First-principles data

W5Si3 (space group I4/mcm), W5Si3-type structure, in shear on (110) along [1-11], other stresses relaxed by DFT (r2SCAN) => true shear stress (at 1.4% shear strain) 2.02 GPa, true shear stress (at 3.5% shear strain) 5.00 GPa, true shear stress (at 7% shear strain) 9.69 GPa, true shear stress (at 10.5% shear strain) 13.6 GPa, true shear stress (at 14% shear strain) 16.3 GPa, true shear stress (at 17.5% shear strain) 17.7 GPa
equiatomic iron-cobalt (space group Pm-3m), sheared along [001] on (110), cell otherwise free to relax by RPBE => true shear stress (at 1.4% shear strain) 1.75 GPa, true shear stress (at 3.5% shear strain) 4.32 GPa, true shear stress (at 7% shear strain) 8.27 GPa, true shear stress (at 10.5% shear strain) 11.6 GPa, true shear stress (at 14% shear strain) 14.1 GPa, true shear stress (at 17.5% shear strain) 15.9 GPa
zinc telluride (space group F-43m), sheared along [1-10] on (111), cell otherwise free to relax by RPBE => true shear stress (at 1.4% shear strain) 0.24 GPa, true shear stress (at 3.5% shear strain) 0.59 GPa, true shear stress (at 7% shear strain) 1.17 GPa, true shear stress (at 10.5% shear strain) 1.70 GPa, true shear stress (at 14% shear strain) 2.17 GPa, true shear stress (at 17.5% shear strain) 2.58 GPa
tin(IV) sulfide (space group P-3m1), 1T, (0001)[2-1-10] shear, other stresses relaxed by optB88-vdW (remark: the indices depend on the axes' setting, which may be turned 180° about c from the usual one) => true shear stress (at 9.6% shear strain) 0.47 GPa, true shear stress (at 10.5% shear strain) 0.45 GPa, true shear stress (at 14% shear strain) 0.30 GPa
gold (space group Fm-3m), sheared along [1-10] on (111), cell otherwise free to relax by DFT (r2SCAN) (remark: so low a stress is rough, and there may be a later peak) => true shear stress (at 9.4% shear strain) 0.63 GPa, true shear stress (at 10.5% shear strain) 0.60 GPa, true shear stress (at 14% shear strain) 0.48 GPa
elemental silver (space group Fm-3m), sheared along [110] on (001), cell otherwise free to relax by DFT-PBEsol => true shear stress (at 1.4% shear strain) 0.71 GPa, true shear stress (at 3.5% shear strain) 1.75 GPa, true shear stress (at 7% shear strain) 3.31 GPa, true shear stress (at 10.5% shear strain) 4.43 GPa
In2O3 (space group Ia-3), bixbyite-type structure, in shear on (011) along [1-11], other stresses relaxed by DFT (r2SCAN) => true shear stress (at 21% shear strain) 11.9 GPa, true shear stress (at 24.5% shear strain) 12.6 GPa, true shear stress (at 28% shear strain) 12.2 GPa
cobalt disilicide (space group Fm-3m), C1 fluorite lattice, fully relaxed shear along [11-2] on the (111) plane by DFT (r2SCAN) (remark: past the first instability in r2SCAN) => true shear stress (at 21% shear strain) 17.2 GPa, true shear stress (at 24.5% shear strain) 19.1 GPa, true shear stress (at 28% shear strain) 20.1 GPa, true shear stress (at 31.5% shear strain) 20.5 GPa, true shear stress (at 33.2% shear strain) 20.3 GPa, true shear stress (at 35% shear strain) 19.8 GPa
trimolybdenum silicide (space group Pm-3n), Cr3Si-type phase, under pure shear stress on (001) along [010] by DFT (r2SCAN) => true shear stress (at 1.4% shear strain) 1.67 GPa, true shear stress (at 3.5% shear strain) 4.17 GPa, true shear stress (at 7% shear strain) 8.28 GPa, true shear stress (at 10.5% shear strain) 12.2 GPa, true shear stress (at 14% shear strain) 15.7 GPa, true shear stress (at 17.5% shear strain) 18.5 GPa
nickel trialuminide (space group Pnma), cementite-type, c < a < b, (110) plane sheared toward [001], other stresses relaxed by RPBE => true shear stress (at 13.1% shear strain) 6.92 GPa, true shear stress (at 13.6% shear strain) 6.93 GPa
zirconium mononitride (space group Fm-3m), sheared along [-1-12] on (111), cell otherwise free to relax by RPBE (remark: past the first instability in r2SCAN) => true shear stress (at 21% shear strain) 22.7 GPa, true shear stress (at 24.5% shear strain) 22.4 GPa, true shear stress (at 28% shear strain) 20.9 GPa
hafnium disulphide (space group P-3m1), 1T, (0001)[1-100] shear, other stresses relaxed by r²SCAN+rVV10 (remark: the indices depend on the axes' setting, which may be turned 180° about c from the usual one) => true shear stress (at 10.5% shear strain) 0.43 GPa, true shear stress (at 14% shear strain) 0.35 GPa